DFT results

crystal & space group & method & calculated electronic band gap [eV] \\
\hline
BiF$_{5}$Ge & P1 & HSE & 5.27 \\
MgMnS$_{8}$Sc$_{4}$ & R3m & r²SCAN & 1.39 \\